- CaNa2O2 (P-3m1): WC (remark: without LO-TO splitting) highest-frequency Γ mode without LO–TO splitting 407 cm^-1
- ordered Ba0.5Sr0.5In2O4 (P-31m): r2SCAN average electron effective mass 0.30 m0
- ZnSiF6 (R-3): r2SCAN formation energy from the elements -3.1 eV atom⁻¹
- CaCsP (P4/nmm): optB88-vdW average electron effective mass 0.33 m0